Simulation summary

At the DFT (r2SCAN) level, Ta6Ru6AsTe23 in Cm shows a ρ of 7.96 g/cm^3, an energy relative to competing phases of 18 meV atom⁻¹ and a density of states at the Fermi level of 0.14 per eV per atom.
According to DFT (r2SCAN), Cu4Ni2C in P-3m1, trigonal has a ⟨γ⟩_Wulff of 0.45 J/m², a fraction of the Wulff shape covered by the predominant {hkl} family of 84 %, an equilibrium morphology flatness of 9.58, a crystal elongation from the Wulff construction of 1 and a sphericity of the equilibrium crystal shape of 0.44.
At the DFT (r2SCAN) level, Fe2Ge in P-3m1, trigonal shows a maximum local moment m_max of 2.64 μ_B, a magnetisation μ0M of 1.59 T, an abs(P(EF)) of 35 % and an energetic preference for ferromagnetism over the lowest-lying alternative ordering of 41 meV per magnetic atom.
According to DFT (r2SCAN), ilmenite-type BiAgO3 has a ρ of 8.23 g/cm^3, a crystal binding energy relative to isolated atoms of 3.40 eV/atom and a density of states at the Fermi level of 0.154 per eV per atom. As measured, it has a density of 8.18 g/cm³ (ilmenite-type, 296 K, from unit cell, neutron powder diffraction).
According to r2SCAN+rVV10, Li4MgIn2GeTe4Se4 in P-42m has a magnetization M of 0.00 μ_B/atom.
According to r2SCAN+rVV10, La3SiPI2 in P21/m, monoclinic has a mean atomic volume of 34.5 Å^3/atom.
At the DFT (r2SCAN) level, Ti3Hf3BTe2 in P-62m, hexagonal (remark: the magnetic order is undecided) shows a maximum local moment m_max of 0.17 μ_B, a magnetisation μ0M of 0.06 T, an abs(P(EF)) of 37 % and an energetic preference for ferromagnetism over the lowest-lying alternative ordering of 1 meV per magnetic atom.
According to r2SCAN+rVV10, AgMgBeAlTe4 in Pc has a theoretical band gap Eg of 2.42 eV.
According to r2SCAN+rVV10, Cu4LaBa2 in R-3m, rhombohedral has a sliding barrier ΔE_slide of 0.73 meV/Å^2 and a barrier height for layer gliding (at the higher-barrier gap where there are two) of 0.73 meV/Å^2.
According to r2SCAN+rVV10, ZnGdCsSe3 in Cmcm, orthorhombic has a maximum local moment m_max of 6.98 μ_B, a magnetisation μ0M of 0.00 T and an energetic preference for ferromagnetism over the lowest-lying alternative ordering of -2 meV per magnetic atom.
At the r2SCAN+rVV10 level, Bi7Se11 in R-3m shows a mean atomic volume of 29.0 Å^3/atom.
At the DFT (r2SCAN) level, Ga4ZnCu11 in Pmm2, orthorhombic shows a B0 of 144 GPa.
At the DFT (r2SCAN) level, AlInO3 in Pna21, orthorhombic shows a B0 of 133 GPa.
At the DFT (r2SCAN) level, Cr23C6-type Co23B6(110) shows a specific surface energy of 2.64 J/m².
At the DFT (r2SCAN) level, Al4Fe in C2/c, monoclinic shows a ρ of 3.20 g/cm^3, an energy relative to competing phases of 104 meV atom⁻¹, a crystal binding energy relative to isolated atoms of 3.89 eV/atom and a density of states at the Fermi level of 0.33 per eV per atom.
At the hybrid DFT (HSE06) level, AlPO4 in P6, hexagonal shows a theoretical band gap Eg of 7.53 eV. Experimentally, AlPO4 (phase not stated) has an optical gap of 8.1 eV.